Computed values

At the GGA-PBE level, cubic Sc8Ru3Ir2 intermetallic (Pm-3m) shows a calculated Eg of 0.00 eV.

According to HSE, trigonal Be2AsO2 (P3) has a calculated Eg of 1.68 eV.

According to r²SCAN, trigonal BiPtOsO6 (bismuth platinum osmium oxide) (P312) has a calculated Eg of 1.08 eV.

According to DD-r2SCANH with spin-orbit coupling, monoclinic BiHgS2Br (C2/m) has a calculated Eg of 1.93 eV.